Simulation summary

r2SCAN meta-GGA run on CsRbTlSb (100) (space group Imm2, #44), t_film = 9.2 Å finished: surface energy = 0.21 J/m²
r2SCAN meta-GGA run on BaSrCuO3 (space group C2/c, #15) finished: density = 5.881 g/cm³, mean distance to the nearest neighbour = 2.171 Å, lattice constant a = 5.450 Å, lattice constant b = 12.85 Å, lattice constant c = 5.452 Å, β of the conventional cell = 95.63 °